Q: What does DFT (PBEsol) give for the band of the antisymmetric N-C stretch of CH3 bonded to N (mixed with the rock of CH3 bonded to N; the lower in wavenumber of 2 such; 3 modes per cell) at the reacting site after the step Hf(NMe2)4 → Hf(NMe2)3* + NMe2* on pristine Ir(111) (1.0 nm² cell) (remark: not checked against measurements; the product may have lower forms)?
A: The IR intensity per cell with the field normal to the surface is 0.1 km/mol.

Task: estimate the r2SCAN with HSE06 band edges result for Au on the Al site in InAl₃As₄ in P-43m (an ordered alloy) (remark: spin-orbit coupling matters here, and is left out; less sure for a partly filled d or f shell; a lower state may be missing).
Answer: (+/0) donor level above the valence band 0.39 eV, (+/0) donor level below the conduction band 1.76 eV, (0/−) acceptor level above the valence band 0.76 eV and (0/−) acceptor level below the conduction band 1.39 eV

Task: estimate the LC-ωPBE-D3(BJ)/SMD//B3LYP-D4 result for the O-O-bond-conserving cleavage of the Si-N bond of Si(NHSiH₃)₂(OH)-NHSiH₃ by H₂O₂ in water (cluster model of silicon nitride) (3 further explicit waters, etchant at 1 mol/L, an alternative to the lowest path found, associative path) (remark: this method missed its lab check; ωB97M-V's Si-N barriers are far below those from measured etch rates).
Answer: overall free-energy barrier ΔG‡ (25 °C, largest climb from the reactants or any earlier minimum) 99.5 kJ/mol

Q: What does ωB97M-V/SMD//B3LYP-D4 give for aqueous Si-O scission with F⁻ as the etching species (Si(OH)₂F-OSiH₃ cluster for SiO₂) (6 further explicit waters, etchant at 1 mol/L, associative path) (remark: this method missed its lab check)?
A: The Gibbs free energy of association of the separated reactants into the reactant complex at 25 °C is 1.0 kJ/mol, the free energy of the Si–F bond-forming transition state TS1 relative to the isolated reactants at 25 °C is 22.6 kJ/mol, the ΔG(INT) vs. separated reactants (adduct, 25 °C) is -6.6 kJ/mol, the Gibbs energy of the Si–O cleavage transition state (TS2) at 25 °C measured from the reactants at infinite separation is 56.2 kJ/mol and the free energy of the product complex with respect to the isolated reactants at 25 °C is 18.1 kJ/mol.